At the ωB97X-D3(BJ) level, the Ta(CH3)3ClI + HI → Ta(CH3)3I2 + HCl protolysis transition state in the gas phase (via the spin-singlet route) shows a length of the forming H–Cl bond of 1.65 angstrom and a forming-bond H-Cl Mayer BO of 0.33.
According to HSE06 on r²SCAN geometries, a Ga atom (bonded to 4 O; 3.55 Å from the defect) at an O vacancy (charge +2; the missing O was bonded to 2 Ga and 1 Zn; nearest metals Zn at 2.0 Å, Ga at 2.2 Å, Ga at 2.9 Å, Zn at 3.3 Å and Ga at 3.5 Å) in amorphous gallium zinc oxide with an atomic Ga:Zn ratio of 1:1 (remark: such values missed their lab check; a learned potential made the glass) has a nuclear quadrupole coupling constant C_Q of ⁷¹Ga of -18.4 MHz.
According to PBEsol on HSE06 geometries, La on Hf's site next to Sc on Hf's site in monoclinic HfO2 (space group P21/c) (charge -1, spin 1/2, about C1 symmetry, nucleus: Hf with 7 O at 2.01 to 2.32 Å, 2.07 Å from the atom with the most spin) (remark: this charge is never the stable one) has a ∫(ρ↑ − ρ↓) dV over the atom's Voronoi cell of -0.010 electrons.
According to r²SCAN+rVV10//rev-vdW-DF2, Ir(100) bearing an EtCp adlayer (cell cross-section 1.19 nm^2) (remark: not checked against measurements; a forced packing, past saturation) has a mean energy of formation per adsorbate from CH4(g) and H2(g) at 4.2 per nm² of 6.21 eV.
At the r²SCAN ΔSCF on r²SCAN+rVV10 geometries level, an F atom (in F5W; bonded to W) of the adsorbed product of the step O-H* + WF6 → O-WF5* + HF on hydroxylated wurtzite ZnO(10-10), with 3.0 terminal OH, 3.0 bridging OH and 3.0 H2O per nm² (coverage 0.75 per nm²) (remark: its lab check passed, but had no case like this; the product may have lower forms; less sure, as electrons probably drifted into a level that the hole pulls down) shows a binding energy Eb of the fluorine 1s level with respect to the vacuum level of the surface without adsorbates (calibrated to one measured line) of 689.79 eV.
According to harmonic transition-state theory on r²SCAN+rVV10//rev-vdW-DF2, the reaction RhCp(CO)2* → RhCp(CO)* + CO* on Rh(211) precovered with 1.7 (Cp) per nm² (cell cross-section 1.78 nm^2) (remark: the same calculation in rev-vdW-DF2 missed its lab check on clean surfaces' barriers; the layer rearranges into a higher form than its reference, and a lower one may exist; an adsorbate's ring lies on the surface, and has nearly left its metal; the search may have missed a lower arrangement of the layer; the slab's lower magnetic state isn't used; may be too fast, as any rise to the separated fragments isn't counted) has a log10(kf/s⁻¹) at 200 °C of 10.2, a log10(kf/s⁻¹) at 300 °C of 10.7 and a log10(kf/s⁻¹) at 400 °C of 11.1.
At the hybrid DFT (HSE06) level, an O vacancy with added NH near the interface of orthorhombic Hf0.5Zr0.5O2(100) on amorphous Al2O3 (0.7 Å from interface 1 on the amorphous Al2O3 side) (remark: one site in one model; a lower structure may be missing; not checked against measurements) shows a passivation reaction energy (negative if exothermic) exchanging atoms with N2 molecules and H2 molecules (Fermi level at mid-gap of orthorhombic Hf0.5Zr0.5O2) of 0.83 eV and a passivation reaction energy (negative if exothermic) from NH3, releasing H2 (Fermi level at mid-gap of orthorhombic Hf0.5Zr0.5O2) of 1.94 eV.
According to r²SCAN+rVV10//rev-vdW-DF2, Ru(cyclo[CH2CHCHCHCHCH]) adsorbed on Ru(0001) precovered with 3.9 CO per nm² (cell cross-section 1.02 nm^2) (remark: the same calculation in rev-vdW-DF2 missed its lab check on clean surfaces) has a ΔEf (vs. Ru(s), CH4(g), H2(g)) of 6.44 eV.
According to DFT (r2SCAN), cleavage on the (110) plane of RhSi (space group P213) (B20 structure, cut between atomic planes 0.44 Å apart, with Si outermost on both sides) has an unrelaxed E_sep (opening δ = 1.05 Å) of 2.478 J m-2, an unrelaxed E_sep (opening δ = 1.4 Å) of 2.966 J m-2, an unrelaxed E_sep (opening δ = 1.9 Å) of 3.278 J m-2, an unrelaxed E_sep (opening δ = 2.6 Å) of 3.469 J m-2, an unrelaxed E_sep (opening δ = 3.6 Å) of 3.590 J m-2 and an unrelaxed cleavage energy at full separation of 3.650 J m-2.
According to hybrid DFT (HSE06), Be on B's site next to a vacancy of N in h-BN (space group P63/mmc) (at the measured lattice, charge -1, spin 1/2, about C2v symmetry, nucleus: N with 3 B at 1.44 to 1.45 Å, 3.35 Å from the atom with the most spin, mean of 4 alike) has a ¹⁴N isotropic hyperfine coupling constant of 1.95 MHz, a ¹⁴N anisotropic hyperfine constant b (A∥ = a + 2b) of 0.44 MHz, a ¹⁴N NQCC of -0.14 MHz, a quadrupolar asymmetry parameter ηQ of 0.05, a ∫(ρ↑ − ρ↓) dV over the atom's Voronoi cell of 0.011 electrons and a spin-up minus spin-down s occupation in the atom's PAW sphere of 0.001 electrons.
At the hybrid DFT (HSE06) level, W_Si in 3C-carborundum (3C polytype, charge +1, spin 1/2, about D2d symmetry, nucleus: Si with 4 C at 1.88 to 1.89 Å, 4.36 Å from the atom with the most spin, mean of 4 alike) shows a ∫(ρ↑ − ρ↓) dV over the atom's Voronoi cell of 0.000 electrons.
According to hybrid DFT (HSE06), Zn_Hf in hafnium zirconate (space group Pc) (spin magnetic moments of 0 and 1 μB in charge states 0 and -1, respectively) (remark: one charge is never the lowest (negative U); one vibration describes it poorly; from an extrapolated curve; such barriers missed their lab check, and real ones can be far lower) has a ΔEb for electron capture, q = 0 (classical, from potential energy curves along the configuration coordinate) of 0.03 eV and a Marcus-theory energy barrier to electron capture, initial charge 0 of 0.00 eV.
At the optB88-vdW//rev-vdW-DF2 level, CH2CN(ads) → CHCN(ads) + H(ads) on HfN(100) with mixed Hf/N termination (remark: not checked against measurements) shows a reaction energy at infinite separation of the adsorbed species of 0.00 eV.
At the hybrid DFT (HSE06) level, Si_2O≡Si dangling bond near the Si(001)/HfO2 interface (0.4 Å into the Si from interface 1, the upper (001) face of Si against HfO2, total charge 0, reaction: Si-H → bare Si + H in a nearby bond) (remark: one path at one site in one model; the products have a lower arrangement; this method missed its lab check) shows a reverse barrier of 0.15 eV and an energy of the final state relative to the initial state of 2.67 eV.
According to DFT (PBEsol), Co/RuAl(110) (single adatom, bare surface) (unreacted with the surface) (remark: the same calculation in r2SCAN+rVV10 missed its lab check) has a −E_ads, relative to the free atom (positive for stable adsorption) of 4.72 eV.
At the PBE0-D3(BJ)/SMD//B3LYP-D4 with 12 explicit outer waters level, the reaction [Sr(C6H4O2)(H2O)6](aq) ⇌ [Sr(C6H4O2)(OH)(H2O)5]⁻(aq) + H⁺(aq) (ligand, in any protonation state: catecholate) (remark: the same calculation in ωB97M-V/SMD missed its lab check; the method's mean absolute error on like measurements is 2.2 log units; a species often fell apart among outer waters) shows a negative base-10 logarithm of the acid dissociation constant at 25 °C of 13.2.
According to rev-vdW-DF2, Mo(NH3)(PF3)3/β-Mo2N(001) (mixed Mo/N termination) (remark: some starts fell apart, so it may be short-lived) has a shortest Mo_ads–Mo_surf distance of 2.78 angstrom, a shortest F-Mo distance (adsorbate F, surface Mo) of 2.32 angstrom, a shortest P-Mo distance (adsorbate P, surface Mo) of 2.68 angstrom, a longest Mo–P bond in the adsorbed species of 2.31 angstrom, a longest F–P bond in the adsorbed species of 1.75 angstrom and a Mo–N bond length in the adsorbate of 2.36 angstrom.
According to HSE06 on r²SCAN geometries, an O atom (neighbours Ga at 1.86 Å (which has 4 O), Ga at 1.88 Å (4 O), Zn at 2.00 Å (3 O); 3.09 Å from the defect) at an O vacancy holding one H (charge 0; as H on metal; the missing O was bonded to 1 Ga and 2 Zn; nearest metals Zn at 1.8 Å, Ga at 1.9 Å, Zn at 2.0 Å, Zn at 2.7 Å and Zn at 3.3 Å) in amorphous InGaZnO4 (remark: not checked against measurements; a learned potential made the glass; it may ionize in a larger cell; this form is never the stable one in HSE06) has an isotropic ¹⁷O hyperfine constant a_iso of -32.6 MHz, an oxygen-17 principal hyperfine parameter A of smallest magnitude of -24.7 MHz, a ¹⁷O hyperfine coupling Ayy (intermediate-magnitude principal value) of -24.8 MHz and a ¹⁷O HFC tensor principal value of greatest magnitude of -48.4 MHz.
At the ωB97M-V/C-PCM//B3LYP-D4 level, Ge-H cleavage, Ge(GeH3)3-H cluster for Ge, water assisted by NH3, aqueous (1 M etchant, +3 explicit H2O, direct reaction, no adduct formed) (remark: this method missed its lab check) shows a ΔG of the reactant complex vs. separated reactants (25 °C) of 46.1 kJ/mol, a free energy barrier measured from the isolated reactants at 25 °C for forming Ge–O and breaking Ge–H with H transfer of 159.2 kJ/mol and a free energy of the product complex with respect to the isolated reactants at 25 °C of 41.0 kJ/mol.
According to HSE06-D3(BJ)//r²SCAN+rVV10, the reaction O-H* + O-GaCl2* → (O)2GaCl* + HCl (later ligand exchange; following O-H* + GaCl3 → O-GaCl2* + HCl; the grafted Ga is bonded to one O and one OH of the surface) on OH-functionalized amorphous SiO2 (4.1 groups/nm²) (slab area 1.45 nm² per cell) (remark: one patch of a glass that a learned potential made) has a computed thin-slab band gap with surface states for the starting surface of 6.81 eV, a slab HOMO energy vs. vacuum before reaction of -8.97 eV, a vacuum-referenced LUMO level of the slab prior to the reaction of -2.16 eV and a computed transition-state bandgap of the thin slab with surface states included of 6.95 eV.
At the r²SCAN on HSE06 geometries level, Ca on Y's site next to Ca on Y's site in cubic Y2O3 (space group Ia-3) (charge -1, spin 1/2, on the Y site with 6 O at a mean 2.28 Å and the Y site with 6 O at a mean 2.28 Å, about C1 symmetry) (remark: this charge is never the stable one) shows a combined contribution of all calcium atoms to the net spin magnetisation of 0.00 electrons, a combined contribution of all oxygen atoms to the net spin magnetisation of 1.03 electrons and a combined contribution of all yttrium atoms to the net spin magnetisation of -0.02 electrons.
At the RPBE on rescaled r²SCAN geometries level, an excess nitrogen atom in a-Ru80P20 (averaged over structural models, ZPE neglected) (remark: not checked against measurements; a learned potential made the glass) shows a lowest site solution energy per atom referenced to gaseous N2 of 0.82 eV.
At the DFT (r2SCAN) level, N trapped at a vacancy of Ni in NiSi2 (space group Fm-3m) (N next to 3 Si) (remark: not checked against measurements) shows a binding energy of interstitial nitrogen to the vacancy excluding ZPE (positive for attraction) of 1.21 eV and an Eb of interstitial N to the vacancy (with ZPE, Eb > 0 for attraction) of 1.22 eV.
According to ωB97M-V//ωB97X-D3(BJ), the gas-phase dissociative electron attachment e⁻ + LaH(NEtMe)2 → LaH(NEtMe)⁻ + NEtMe (remark: not checked against measurements) has a thermochemical onset at 0 K of 2.95 eV.